With r²SCAN+rVV10, we obtain for an orthorhombic (Pca2_1) Hf0.5Zr0.5O2(001) ferroelectric capacitor with Mo(110) electrodes at zero bias (8 cation planes thick, ordered alloy, bcc Mo strained to fit the film, abrupt single-domain model, polarization counted from cubic fluorite, with Nb in place of all the outermost cations and 1/2 O added for each outermost cation at its top interface, polarized toward the top interface, planes counted from the interface that the polarization points away from) (remark: not checked against measurements) an average Bader charge of the cations in cation plane 7 of 2.67 e and an average Bader charge of the cations in cation plane 8 of 2.27 e.